DFT results

At the DFT (r2SCAN) level, the Fe-Pd-Sn compound Fe2Pd9Sn (P4/mmm) shows a volume of 14.9 Å³ per atom.

According to DFT (r2SCAN), the Ni-Cu-Zn compound NiCu2Zn3 (P4/mmm) has a volume of 12.2 Å³ per atom.

At the DFT (r2SCAN) level, the Ni-Rh compound NiRh8 (I4/mmm) shows a volume of 13.4 Å³ per atom.

According to DFT (r2SCAN), Zr4ZnC3 (zirconium zinc carbide) (P6_3/mmc) has a volume of 15.1 Å³ per atom.

According to DFT (r2SCAN), VMo3Ga2C2 (vanadium molybdenum gallium carbide) (P3m1) has a volume of 12.9 Å³ per atom.

At the r2SCAN+rVV10 level, Ba2Sr3Sb4 (P21/c) shows a volume of 37.0 Å³ per atom.

At the DFT (r2SCAN) level, the Ti-Ir-Au compound Ti2IrAu2 (Cmmm) shows a volume of 16.6 Å³ per atom.

At the r2SCAN+rVV10 level, DyEr2In3Te6 (dysprosium erbium indium telluride) (C2/m) shows a volume of 32.8 Å³ per atom.

At the DFT (r2SCAN) level, the La-Pt-Zn-Ga compound La2Pt4Zn3Ga (P-4m2) shows a volume of 19.3 Å³ per atom.

At the DFT (r2SCAN) level, the Cu-Au compound Cu3Au7 (C2/m) shows a volume of 15.8 Å³ per atom.

At the DFT (r2SCAN) level, the Ca-Ag-Ga compound CaAg3Ga2 (Cmmm) shows a volume of 19.5 Å³ per atom.

At the DFT (r2SCAN) level, V5Cr5Ge6 (vanadium chromium germanide) (Cm) shows a volume of 14.2 Å³ per atom.